crystal	case	method	remark	result
amorphous 1:3:6 indium-gallium-zinc oxide	O atom (of those within 4 Å) whose 1s level changes most at interstitial H (charge -1)	HSE06 on r2SCAN geometries	such values missed their lab check; a learned potential made the glass; some sites include a lasting rearrangement of the glass; most sites probably have a lower form	size of the quadrupole coupling C_Q of ¹⁷O (mean over the 3 sites where it's bonded to 1 Ga and 3 Zn) 2.77 MHz
InGaZnO4 (amorphous)	O atom (of those within 4 Å) whose 1s level changes most at an O vacancy holding one H (charge -1; with two electrons trapped on metals)	r²SCAN	such values missed their lab check; a learned potential made the glass; some sites may ionize in a larger cell; some sites aren't minima in HSE06; some sites include a lasting rearrangement of the glass; most sites are probably less stable than at charge +1	size of the quadrupole coupling C_Q of ¹⁷O (mean over 47 sites) 3.89 MHz; size of the quadrupole coupling C_Q of ¹⁷O (lowest of 47 sites) 1.70 MHz; size of the quadrupole coupling C_Q of ¹⁷O (highest of 47 sites) 6.32 MHz; scatter (1σ) of the size of the quadrupole coupling C_Q of ¹⁷O (over 47 sites) 1.17 MHz; size of the quadrupole coupling C_Q of ¹⁷O (mean over the 4 sites where it's bonded to 2 Ga and 1 Zn) 4.75 MHz; size of the quadrupole coupling C_Q of ¹⁷O (mean over the 4 sites where it's bonded to 1 Ga and 2 Zn) 3.99 MHz
amorphous In-Ga oxide (In:Ga = 3:1)	O atom (of those within 4 Å) whose 1s level changes most at an O vacancy (charge +2)	LAK on r2SCAN geometries	such values missed their lab check; a learned potential made the glass; some sites include a lasting rearrangement of the glass	size of the quadrupole coupling C_Q of ¹⁷O (mean over 16 sites) 3.44 MHz; size of the quadrupole coupling C_Q of ¹⁷O (lowest of 16 sites) 1.68 MHz; size of the quadrupole coupling C_Q of ¹⁷O (highest of 16 sites) 5.55 MHz; scatter (1σ) of the size of the quadrupole coupling C_Q of ¹⁷O (over 16 sites) 1.26 MHz; size of the quadrupole coupling C_Q of ¹⁷O (mean over the 5 sites where it's bonded to 2 In and 1 Ga) 4.43 MHz; size of the quadrupole coupling C_Q of ¹⁷O (mean over the 4 sites where it's bonded to 3 In and 1 Ga) 2.19 MHz